Calculated properties

amorphous SiO2 with 4.1 OH per nm², O atom (in C2F3O2; bonded to C; accepting an H bond from O) of the adsorbed product of the step OH* + CF3COOH → O2CCF3* + H2O, coverage 0.69 per nm² / r2SCAN ΔSCF on r2SCAN+rVV10 geometries (remark: its lab check passed, but had no case like this; one small patch, and a learned potential made the glass; the surface is metastable, as it has a lower form; the product may have lower forms) / O 1s XPS peak position on a binding-energy scale zeroed at the adsorbate-free surface's vacuum level and calibrated with one measured line 538.94 eV / binding energy offset of the oxygen 1s photoemission peak from the substrate's own peak 0.74 eV / initial-state contribution to the substrate-referenced oxygen 1s binding-energy shift 0.57 eV / relaxation contribution to the O 1s chemical shift with respect to the substrate peak 0.17 eV